formula  space group  theory  E<sub>f</sub> [eV/atom]
LaNb<sub>2</sub>Ni<sub>9</sub>  R-3m, No. 166  r2SCAN  -0.2
Mg<sub>3</sub>Ni<sub>2</sub>Ge<sub>3</sub>  Cmcm, No. 63  r2SCAN  -0.3
NbV<sub>2</sub>Sb  Ama2, No. 40  r2SCAN  -0.3
Cs<sub>2</sub>Zr(IO<sub>3</sub>)<sub>6</sub>  R-3, No. 148  r2SCAN  -1.0
C<sub>7</sub>H<sub>9</sub>CuNO<sub>7</sub>P<sub>2</sub>  P-1, No. 2  r2SCAN+rVV10  -0.7
Ca<sub>2</sub>FeRuB<sub>2</sub>  P-4m2, No. 115  r2SCAN+rVV10  -0.2
Mg2InIrO6  R3  r2SCAN  -1.9
Sr<sub>2</sub>NAt  R-3m, No. 166  r2SCAN+rVV10  -1.2